Computed values

La substituting for Co at the CoSi2(110)/Si(110) interface, 0.8×10¹⁴ atoms/cm²; DFT (r2SCAN) (remark: another sort of site lies lower; an idealized interface; this method failed its lab check); change in electron barrier height upon doping: -0.02 eV